## H-covered In0.5Ga0.5P(001)-2×2, loss peak (mostly the P-H stretch of PH bonded to Ga, In and P) in the infrared difference spectrum (after less before, reacting groups only, field normal to the surface, 20 cm-1 line width) of the step PH3(g) + H* → PH2* + H2(g) (at a surface P atom; with one H on each dimer), computational cell 1.3 nm² in area
r2SCAN+rVV10 results
remark: the product may have lower forms
harmonic frequency: 2399 cm-1

## non-crystalline HfO₂ carrying 6.7 OH per nm² of surface, surface O atom (bonded to S of the adsorbate; accepting an H bond from O; 0.9 Å above the adsorbate-free surface's top heavy atom) beside reacted SOCl2 (split into ClO2S (with O from the slab, on Hf) and Cl (on Hf)), surface concentration Γ = 0.84 nm⁻²
HSE06 ΔSCF on r2SCAN+rVV10 geometries results
remark: its lab check passed, but had no case like this; one small patch, and a learned potential made the glass; other products may be lower
binding energy E_b of the oxygen 1s level with respect to the vacuum level of the surface without adsorbates (calibrated to one measured line): 536.39 eV
ΔBE(O 1s) vs. the substrate peak: 2.04 eV

## an isolated pair of neutral Cu and Ag atoms, lowest electronic state found, positive if the Ag end is positive
scalar-relativistic r2SCAN results
dipole moment at a separation of 1.3 Å: -0.29 D
dipole moment at a separation of 1.4 Å: -0.18 D
dipole moment at a separation of 1.5 Å: -0.03 D
dipole moment at a separation of 1.6 Å: 0.09 D
dipole moment at a separation of 1.8 Å: 0.25 D
dipole moment at a separation of 2 Å: 0.33 D

## the reaction CH3CHCH2* → CH3CCH2* + H* on N-terminated ε-TaN(10-11)
harmonic transition-state theory on r2SCAN+rVV10//rev-vdW-DF2 results
remark: the same calculation in rev-vdW-DF2 missed its lab check on barriers
lg(k_fwd/s⁻¹) at 200 °C: 4.8
lg(k_fwd/s⁻¹) at 300 °C: 6.3
lg(k_fwd/s⁻¹) at 400 °C: 7.4
base-10 logarithm of the per-site reverse rate constant in s⁻¹ at 300 °C and unit coverages: 0.0
log10 of the reactive sticking coefficient at 300 °C: 0.0

## amorphous Al2O3 with 7.2 OH per nm², reaction O-H* + Mo(PhEt)2 → O-Mo(PhEt)(PhEt·H)* (Mo(PhEt)2 = bis(ethylbenzene)molybdenum) at a full inhibitor layer of (dimethylamino)trimethylsilane (bound by SiMe3(NMe2) + H* → SiC3H9* + C2H7N; 2.7 per nm²), less one molecule per cell,, 1.11 nm² cell, gas at 10 Pa
transition-state theory on HSE06-D3(BJ)//r2SCAN+rVV10 results
remark: not checked against measurements; crowded by its periodic images; one patch of a glass that a learned potential made; the product can fall back, so it assumes a further step that takes 1 s; the slab has a lower form; with estimated vibrations
log10 of net reaction events per site per second at 150 °C, disregarding competing reactions: -21.6
log10 of net reaction events per site per second at 250 °C, disregarding competing reactions: -20.6
log10 of net reaction events per site per second at 350 °C, disregarding competing reactions: -19.9

## transition state for the gas-phase ligand-exchange reaction WCl₅ + SiH₂I₂ → WCl₄I + SiH₂ClI, on the S = 1/2 spin surface
ωB97X-D3(BJ) results
magnitude of ν_imag: 105 cm-1
net Hirshfeld charge on the first reactant moiety: -0.02 e
integrated spin density on the atoms of reactant 1: 0.96

## β-Ga₂O₃ (space group C2/m), complex of a substitutional Cl impurity at the O site and a substitutional C impurity at the O site, charge +1, on the O site with 3 Ga at 1.84 to 1.94 Å, atom: C with 1 O at 1.61 Å and 3 Ga at 1.94 to 1.95 Å, part of the defect
r2SCAN ΔSCF results
remark: such values missed their lab check
initial-state component of the C 1s XPS chemical shift, referenced to the carbon interstitial in the +4 charge state: -6.89 eV

## aqueous SiF₃-OSi(OSiH₃)₃ + F⁻ reaction (Si–O cleavage, SiO₂ cluster model), 3 additional explicit H₂O, etchant at 1 mol L⁻¹, associative reaction path
ωB97M-V/C-PCM//B3LYP-D4 results
remark: this method missed its lab check
G_rel of the 4th TS (Si–O bond-breaking step, 25 °C, separated reactants as reference): -12.5 kJ mol⁻¹
product-complex free energy at 25 °C, referenced to the free reactants: -36.6 kJ mol⁻¹

## SF₄ on α-cristobalite SiO₂(101) with 2.4 trimethylsiloxy and 2.4 OH groups per nm², molecular adsorbate, areal density 0.61 nm⁻²
r2SCAN+rVV10 results
remark: distant slab atoms move, so it may depend on the cell's size; one of several forms of this termination; at best metastable, as a reacted form is lower in r2SCAN+rVV10
deformation energy of the substrate: 0.26 eV
molecular deformation energy on adsorption: 0.08 eV
interaction term of the adsorption energy, with adsorbate and surface in their deformed geometries: -0.85 eV
E_ads,nl (nonlocal dispersion part of the adsorption energy): -0.35 eV
change in vibrational zero-point energy (ZPE) due to adsorption: 0.02 eV
harmonic wavenumber of the highest-frequency adsorbate mode: 858 cm-1

## gaseous IrF, name: iridium monofluoride
ωB97M-V//ωB97X-D3(BJ) results
energy of the relaxed cation relative to the cation at the neutral geometry: -0.05 eV
change in anion energy upon geometry optimization from the neutral structure: -0.13 eV

## B-doped wurtzite Al₀.₆₇Sc₀.₃₃N with B on 2.08% of cation sites, zero pressure, single Al₃₁Sc₁₆BN₄₈ SQS realization, uniform (no nucleation or domain walls) switching through the layered hexagonal structure
DFT (LDA) results
remark: the same calculation in r2SCAN+rVV10 missed its lab check; real films switch at far lower fields
ideal coercive field from the steepest point of the switching energy profile, forward: 11.0 MV/cm
backward-switching intrinsic E_c, from the steepest gradient of the energy–polarization path: 10.1 MV/cm

## amorphous In-Zn-O with In:Zn = 2:1, In atom (with a share of the trapped electrons; neighbours O at 2.13, 2.17, 2.29 and 2.42 Å; nearest metal Zn at 2.65 Å; 2.53 Å from the defect) at interstitial H (charge -1; as a hydroxyl; nearest metals In at 2.5 Å, Zn at 2.6 Å, In at 2.7 Å, In at 2.9 Å and In at 2.9 Å)
HSE06 on r2SCAN geometries results
remark: such values missed their lab check, which had only other elements; a learned potential made the glass; it may ionize in a larger cell; metals trap two of the electrons, and in HSE06 such forms are almost never as stable as charge +1; includes a lasting rearrangement of the glass
¹¹⁵In NQCC (C_Q): 322 MHz
electric field gradient asymmetry parameter: 0.85

## cubic PtAg₃ intermetallic (space group Pm3̄m), r2SCAN-optimized geometry
LAK results
mean Fermi velocity v_F: 11.5 ×10⁵ m/s

## In-Ga-Zn oxide (amorphous, 1:3:6 metal atomic ratio), O atom (bonded to 1 In and 3 Zn; to 1 In and 2 Zn without the defect; 2.60 Å from the defect) at an O vacancy holding one H (charge -1; as H on metal; the missing O was bonded to 1 Ga and 2 Zn; nearest metals Ga at 1.5 Å, Zn at 1.7 Å, Zn at 1.8 Å, Zn at 2.7 Å and Ga at 3.3 Å)
DFT-r2SCAN results
remark: such values missed their lab check; a learned potential made the glass; metals trap two of the electrons, and in HSE06 such forms are almost never as stable as charge +1
oxygen-17 quadrupolar coupling C_Q: 2.30 MHz
electric field gradient asymmetry parameter: 0.53

## Si–N bond cleavage in the silicon oxynitride cluster model Si(OSiH₃)₂(OH)-NHSiH₃ by F⁻ in aqueous solution, 3 additional explicit H₂O, etchant at 1 mol L⁻¹, associative reaction path
ωB97M-V/SMD//B3LYP-D4 results
remark: this method missed its lab check
E_elec(RC) rel. to isolated reactants: -52.9 kJ mol⁻¹
electronic energy of the Si–F bond-forming first transition state with respect to the separated reactants: -46.0 kJ mol⁻¹
electronic energy of formation of the first intermediate (adduct) from the isolated reactants: -66.5 kJ mol⁻¹
ΔE_elec of the H-transfer transition state TS2 vs. separated reactants: -10.1 kJ mol⁻¹
electronic energy ΔE of intermediate 2 (adduct) referenced to the free reactants: -21.6 kJ mol⁻¹
electronic energy ΔE of the third TS (transfer of H) measured from the isolated reactants: -16.8 kJ mol⁻¹

## DMATMS adsorbed on the bare Ti(0001) surface, molecular adsorbate, areal density 0.84 nm⁻²
rev-vdW-DF2 results
remark: the program warned about an electronic state; at best metastable, as a reacted form is lower in r2SCAN+rVV10
length of the shortest adsorbate-to-surface N-Ti bond: 2.31 Å

## P63mc phase of ZnO incorporating 1.2×10²¹ Mo atoms per cm³ in place of 2.78% of its Zn atoms, ordered neutral dopants, r2SCAN lattice parameters of the pristine host, site symmetry 3m, spin-orbit coupling neglected
HSE06 on r2SCAN geometries results
remark: not checked against measurements
computed forbidden energy gap of the dopant-free host: 2.514 eV

## 7.6×10²⁰ cm⁻³ Bi-doped SiC (polytype 3C, F-43m, Si-site dopant fraction 1.56%), neutral dopants in a periodic supercell, undoped r2SCAN lattice parameters, without SOC
LAK on r2SCAN geometries results
remark: not checked against measurements
computed forbidden energy gap of the dopant-free host: 2.134 eV

## monoclinic HfZrO₄ (hafnium zirconium oxide) (space group Pc), substitutional La impurity at the Hf site, polar orthorhombic phase, Hf and Zr in alternate (001) planes, charge +1, spin 1, about C1 symmetry, nucleus: O with 1 Hf at 2.01 Å, 1 Zr at 2.15 Å, 1 O at 2.31 Å and 1 La at 2.49 Å, 2.31 Å from the atom with the most spin
DFT-HSE06 results
remark: a lower, rearranged state exists; the defect's images may have set the spin's place
local p-channel spin population (PAW-sphere projection): 0.295 electrons

## gaseous WO(NH2), name: amidooxotungsten
binary-encounter-Bethe (BEB) theory on Hartree-Fock orbitals with an ωB97M-V threshold results
remark: not checked against measurements; Hartree-Fock's electronic state may differ from DFT's
σ_ion (total, electron impact, 70 eV): 8.63 Å²
σ_ion (total, electron impact, 100 eV): 8.52 Å²
σ_ion (total, electron impact, 200 eV): 6.97 Å²
σ_ion (total, electron impact, 500 eV): 4.21 Å²
σ_ion (total, electron impact, 1000 eV): 2.58 Å²

## amorphous In-Ga-Zn oxide (In:Ga:Zn = 1:2:1), O atom (bonded to 3 Ga and 1 Zn; to 2 Ga and 1 Zn without the defect; 2.66 Å from the defect) at interstitial H (charge -1; as a hydroxyl; nearest metals Ga at 2.5 Å, Ga at 2.6 Å, Ga at 2.6 Å, Ga at 2.6 Å and In at 2.6 Å)
LAK on r2SCAN geometries results
remark: such values missed their lab check; a learned potential made the glass; metals trap two of the electrons, and in HSE06 such forms are almost never as stable as charge +1
oxygen-17 quadrupolar coupling C_Q: 3.81 MHz

## Mo(OH)_ads + H_ads -> Mo_ads + H₂O_ads on Mo₃Si(110) (Si-terminated)
rev-vdW-DF2 results
remark: this method puts whole depositions too far uphill
reaction energy E_rxn, non-interacting separate adsorbates: 0.83 eV

## clean (110) facet of W, trimethylamine adsorbed, 1.13 nm² surface unit cell, gas-phase pressure of 10 Pa
transition-state theory on rev-vdW-DF2//r2SCAN+rVV10 results
remark: this method missed its lab check on desorption
log10 of the equilibrium fractional coverage of the molecular (non-dissociated) precursor state at 250 °C, ignoring its reactions: -1.7

## intermediate in the aqueous cleavage of the Si-N bond of Si(OH)3-NH2 (a cluster model of silicon nitride) by acetic acid, 3 further explicit waters, etchant at 1 mol/L, associative path; at this point: adduct
ωB97M-V/SMD//B3LYP-D4 results
bond order (Wiberg) of the Si–N linkage to the departing fragment: 0.43
IAO charge on the central Si atom: 1.85 e
net atomic charge of the leaving N from IAO population analysis: -0.77 e